compound, system, theory, remark, result
reaction Si3H8* → SiH3SiH2* + SiH3* on Si-terminated PtSi(011) (axes b < a < c) precovered with 3.8 CH2CHCH2 per nm², 1.58 nm² surface supercell, rev-vdW-DF2, "the layer rearranges into a higher form than its reference, and a lower one may exist; a lower path, on which other bonds change too, may exist", Si-Si distance in the transition state (breaking bond) 2.53 Å; magnitude of the transition state's imaginary frequency (rigid slab) 149 cm-1; net Bader charge on the adsorbate in the transition state -0.08 e; zero-point correction to the forward barrier -0.05 eV
the reaction Si3H8* → SiH3SiH2* + SiH3* on Si-terminated NbSi2(10-12) precovered with 7.8 CH3 per nm², 1.53 nm² cell, rev-vdW-DF2, "the saddle has no imaginary mode on a rigid slab; the surface itself rearranges; the layer rearranges into a higher form than its reference, and a lower one may exist; may include a further rebuilding of the surface; further bonds break past the saddle", Si-Si distance in the transition state (breaking bond) 2.85 Å; net Bader charge on the adsorbate in the transition state -0.55 e; zero-point correction to the forward barrier -0.03 eV
decomposition of Si3H8* to SiH3SiH2* + SiH3* on Cp-covered Co/Si-terminated CoSi(100) at 1.9 Cp/nm², 1.56 nm² surface supercell, rev-vdW-DF2, -, Si-Si distance in the transition state (breaking bond) 3.57 Å; magnitude of the transition state's imaginary frequency (rigid slab) 127 cm-1; net Bader charge on the adsorbate in the transition state -0.03 e; zero-point correction to the forward barrier -0.03 eV
Si3H8* → SiH3SiH2* + SiH3* on tetragonal WSi2(112) (Si-terminated) with 4.0 N(CH3)2/nm² preadsorbed, 1.24 nm² surface supercell, rev-vdW-DF2, -, Si-Si distance in the transition state (breaking bond) 2.58 Å; magnitude of the transition state's imaginary frequency (rigid slab) 139 cm-1; net Bader charge on the adsorbate in the transition state -0.05 e; zero-point correction to the forward barrier 0.01 eV